formula & symmetry & case & method & volume [Å³/atom] \\
\hline
BaMg2Cl6 & P-31m & - & r²SCAN+rVV10 & 27 \\
BaY2O4 & Pnma & - & HSE06 hybrid DFT & 15 \\
ordered TbAgGa0.5Al1.5 & P2/m & nonmagnetic calculation & r2SCAN meta-GGA & 20 \\
BaSnAs2 & I4/mcm & - & r²SCAN+rVV10 & 28 \\